Calculated properties

[PBEsol] TaNb3 in Cmcm: bulk modulus = 190 GPa
[MACE-MPA-0 (machine-learned potential)] AuIr3 in R-3m, no. 166: bulk modulus = 284 GPa
[rev-vdW-DF2] PdSrTe in P-6m2, no. 187: bulk modulus = 57 GPa
[PET-MAD-S 1.6+D3(BJ) (machine-learned potential)] AgLiTeBr6 in R3, no. 146: bulk modulus = 16 GPa
[PBEsol] Cu3Co3La3Ca2Li in C2, no. 5: bulk modulus = 48 GPa
[PBEsol] SnBe2SiP4 in I-4, no. 82: bulk modulus = 87 GPa
[PBEsol] In3Al3P4As2 in P3m1, no. 156: bulk modulus = 71 GPa
[PBEsol] NaGaAsH in P3m1: bulk modulus = 35 GPa